Computed values

| formula | space group | system | theory | remark | result |
|---|---|---|---|---|---|
| Ca3Co2Si4O14 | Cm | - | r2SCAN+U | - | calculated energy band gap 1.95 eV |
| Zr8Co3Pd | C222 | - | r2SCAN | - | nearest-neighbour Zr–Co distance 2.67 angstrom; nearest-neighbour Zr–Pd distance 2.76 angstrom |
| La3Ir2 | R-3c | 193Ir Mössbauer spectrum | r2SCAN | - | δIS (Ir, rel. to Ir metal) 3.27 mm/s |
| BaSiAs2 | C2/c | - | r2SCAN+rVV10 shifted to the HSE06 gap | - | calculated onset–gap separation (E_onset − E_gap) 0.71 eV; energy at which direct absorption first reaches 10 per micrometre 2.50 eV; direct-transition absorption coefficient α(589 nm) 1.4 per μm; photovoltaic efficiency limit of a 0.5 μm film from direct optical transitions 16.4 % |
| Cs3Ho2TmSe6 | C2/m | - | r2SCAN+rVV10 | 4f levels left out | energy above hull (E_hull) 2 meV per atom; mass per unit volume 6.07 g/cm^3 |
| Tl2MoI2Cl4 | C2/m | - | r2SCAN+U+rVV10 | - | volume per atom 30.4 Å³ per atom |
| NbTeSe2 | P2/m | - | r2SCAN+rVV10 | - | R(450 nm) 32 %; R(550 nm) 44 %; R(633 nm) 53 %; R(650 nm) 55 % |
| MoNi2Pt6 | C2/m | - | r2SCAN | - | imaginary part of the dielectric constant due to interband transitions at 0.5 eV 164; imaginary part of the dielectric constant due to interband transitions at 0.75 eV 123; imaginary part of the dielectric constant due to interband transitions at 1 eV 89; imaginary part of the dielectric constant due to interband transitions at 1.25 eV 65; imaginary part of the dielectric constant due to interband transitions at 1.5 eV 55; imaginary part of the dielectric constant due to interband transitions at 2 eV 34 |
| Ni5Rh6Ga | Immm | - | r2SCAN | - | ρ × λ (worst axis) 10.8 ×10⁻¹⁶ Ω m²; transport spin polarization 56 % |
| Na2Ni(SeO4)2 | P-1 | - | r2SCAN+U | - | Curie–Weiss temperature -0.53 K |
| CrBe2 | P63/mmc | - | r2SCAN shifted to the HSE06 gap | - | refractive index in the long-wavelength limit 4.52; ε∞ 20.5; optical constant n at 589 nm 4.96; Δn (long-wavelength limit) 0.268; birefringence Δn at 589 nm 1.654; energy at which direct absorption first reaches 1 per micrometre 1.25 eV |
| GeTeSe | Immm | - | HSE06 | - | calculated energy band gap 0.00 eV |
| Na2CuP4O12 | C2/c | - | r2SCAN | - | electron effective mass along the b axis 16 m_e; me*[100] 31 m_e |
| C5H8NO4Tl | P21 | - | r2SCAN+rVV10 | - | nearest-neighbour N–H distance 1.03 angstrom; nearest-neighbour C–H distance 1.09 angstrom; nearest-neighbour C–O distance 1.25 angstrom; nearest-neighbour Tl–O distance 2.60 angstrom |
| CuC10N2H8I2Cl2 | P-1 | - | r2SCAN+rVV10 shifted to the HSE06 gap | - | refractive index in the long-wavelength limit 1.89; ε∞ 3.56; optical constant n at 589 nm 1.94; Δn (long-wavelength limit) 0.365; birefringence Δn at 589 nm 0.401; Abbe no. 21 |
| Y4Rh12Si | Im-3m | - | r2SCAN | - | volume per atom 16.2 Å³ per atom |